Simulation summary

Task: estimate the rVV10 result for a neutral Se vacancy defect (site 1 of 4) in Sn₃PtS₄Se₄ [P1] (pure-element reservoirs, 24-atom supercell).
Answer: defect formation energy 1.0 eV

Q: What does r2SCAN meta-GGA give for Ge substituting for Al (site 2 of 2) in Ti4CuAl3 [P4/mmm] (1 in 12)?
A: The ΔE_sub is -0.2 eV.

Task: estimate the BEEF-vdW result for a neutral Nb vacancy defect (site 4 of 6) in Nb₁₄WRh [Cmmm] (pure-element reservoirs, 32-atom supercell) (remark: doubtful: it includes the strain energy of another functional's geometry).
Answer: defect formation energy 3.3 eV

Task: estimate the GGA-PBEsol result for the (110) facet of V₅Sb₄ [I4/m] (20.7 Å thick).
Answer: DOS within ~0.2 eV of EF 0.722 states/eV per atom

Task: estimate the DFT-LDA result for the (112̄0) facet of BaSrCuGe [R3m] (6.5 Å thick).
Answer: DOS within ~0.2 eV of EF 0.661 states/eV per atom

Q: What does r2SCAN meta-GGA give for Pt substituting for Si (10-fold site) in Ta5Si3 [Fmmm] (1 in 12)?
A: The DOS within ~0.4 eV of EF is 0.317 states/eV per atom.

Task: estimate the GGA-PBEsol result for Nb₂BAs [P6₃/mmc].
Answer: DOS within ~0.2 eV of EF 0.307 states/eV per atom, polycrystalline shear modulus in the Voigt-Reuss-Hill approximation 130.6 GPa, Young's modulus (Voigt–Reuss–Hill average) 323.1 GPa, elastic tensor component C11 320.9 GPa, elastic tensor component C12 124.3 GPa and elastic tensor component C13 148.2 GPa

Task: estimate the HSE06 hybrid DFT result for a slab cut parallel to the (110) plane of CaLa₄Au₅ (approximately 10 Å thick, {110} in cubic notation, with strontium replacing the outermost calcium).
Answer: E_vac − EF 2.8 eV